[r2SCAN+SOC] MgZnIn in P-6m2, (11-20) surface, 13.9 Å film: surface energy = 0.67 J/m²
[N12] intermetallic Sc3ZnAl2(101) surface in P4/mmm, tetragonal, 12.5 Å slab (remark: doubtful: it includes the strain energy of another functional's geometry): surface energy = 1.77 J/m²
[OFR2] ZnV2O6 (zinc vanadium oxide) in Amm2, orthorhombic, (110) slab, 3.7 Å slab (remark: doubtful: it includes the strain energy of another functional's geometry): surface energy = 0.36 J/m²
[r2SCAN meta-GGA] intermetallic MnNi2Zn(100) surface in I4/mmm, tetragonal, 3.7 Å slab (remark: doubtful: it includes the strain energy of another functional's geometry): surface energy = 1.91 J/m²
[HSE06 hybrid DFT] CsTlZn2Sb2 (cesium thallium zinc antimonide) in P-3m1, trigonal, (11-20) slab, 9.0 Å slab: surface energy = 0.33 J/m²
[DFT-LDA] ScCu2Si (scandium copper silicide) in Cmcm, orthorhombic, (001) slab, 12.6 Å slab (remark: doubtful: it includes the strain energy of another functional's geometry): surface energy = 2.00 J/m²
[r2SCAN+SOC] SnGe4Se2Te3 in R3m, (11-20) surface, 8.3 Å film (remark: doubtful: it includes the strain energy of another functional's geometry): surface energy = 0.20 J/m²
[PET-MAD-S 1.6 (machine-learned potential)] intermetallic TaMo6(0001) surface in R-3m, rhombohedral, 12.7 Å slab: surface energy = 3.36 J/m²
[PET-MAD-S 1.6 (machine-learned potential)] half-Heusler HfPtPb in F-43m, (110) surface, 6.8 Å film: surface energy = 1.60 J/m²
[r2SCAN+SOC] intermetallic RhPdBi4(101) surface in P4/mmm, tetragonal, 15.4 Å slab (remark: doubtful: it includes the strain energy of another functional's geometry): surface energy = 0.48 J/m²
[DFT (PBEsol)] HfV3C4 (hafnium vanadium carbide) in R-3m, rhombohedral, (11-20) slab, 6.0 Å slab: surface energy = 3.27 J/m²
[r2SCAN+SOC] BrF2K3(100) surface in Immm, orthorhombic, 4.3 Å slab (remark: doubtful: it includes the strain energy of another functional's geometry): surface energy = 0.28 J/m²
[DFT (PBEsol)] Na4TlI5 in Immm, (010) surface, 9.9 Å film: surface energy = 0.10 J/m²
[HSE06 hybrid DFT] intermetallic Ti2Al5(100) surface in C2/m, monoclinic, 17.0 Å slab (remark: doubtful: it includes the strain energy of another functional's geometry): surface energy = 2.03 J/m²
[PET-MAD-S 1.6 (machine-learned potential)] intermetallic YPtGa4(110) surface in Cmcm, orthorhombic, 12.2 Å slab: surface energy = 1.23 J/m²
[PET-MAD-S 1.6 (machine-learned potential)] Pd2InSb (palladium indium antimonide) in P2_1/c, monoclinic, (001) slab, 15.4 Å slab: surface energy = 1.16 J/m²
[r2SCAN meta-GGA] CdNiF4 (cadmium nickel fluoride) in Cmmm, orthorhombic, (010) slab, 10.4 Å slab: surface energy = 0.58 J/m²
[r2SCAN meta-GGA] intermetallic UBi2(100) surface in P4/nmm, tetragonal, 4.4 Å slab (remark: not the ground state; doubtful: it includes the strain energy of another functional's geometry): surface energy = 0.62 J/m²
[HSEsol] intermetallic Pd6CuZn2(100) surface in Fmmm, orthorhombic, 6.0 Å slab (remark: doubtful: it includes the strain energy of another functional's geometry): surface energy = 1.67 J/m²
[EAM (force field)] B11 AgTi(101) surface, 13.5 Å slab: surface energy = 1.26 J/m²
[PET-OMat-S (machine-learned potential)] YbPd2Si (ytterbium palladium silicide) in Pnma, orthorhombic, (010) slab, 10.3 Å slab: surface energy = 1.62 J/m²
[mBEEF] RaF2 (radium fluoride) in Fm-3m, cubic, (110) slab, 9.0 Å slab (remark: doubtful: it includes the strain energy of another functional's geometry): surface energy = 0.44 J/m²
[HSE12s] Zr2TiC2 (zirconium titanium carbide) in C2/m, monoclinic, (010) slab, 4.7 Å slab (remark: doubtful: it includes the strain energy of another functional's geometry): surface energy = 1.82 J/m²
[r2SCAN+SOC] intermetallic MoIr3Al2(110) surface in P4/mmm, tetragonal, 4.1 Å slab: surface energy = 2.65 J/m²